Q: What does rev-vdW-DF2 on r2SCAN+rVV10 geometries give for lone tin atom on a free-standing one-layer 1H-MoS2 membrane with one vacant S column (two S atoms missing) (remark: the same calculation in r2SCAN+rVV10 missed its lab check)?
A: The binding energy (at its deepest site, against the free atom, positive if bound) is 3.02 eV and the energy relative to an adatom on the pristine sheet (at its deepest site) is -1.81 eV.

Task: estimate the transition-state theory on ωB97M-V//r2SCAN+rVV10 result for dichlorodimethylsilane adsorbed on a-SiO2 slab with 4.1 surface OH per nm² (cell footprint 1.45 nm², gas pressure set to 10 Pa) (remark: not checked against measurements; one patch of a glass that a learned potential made; the slab has a lower form).
Answer: log10 of the equilibrium fractional coverage by the intact molecule, ignoring reactions (250 °C) -5.1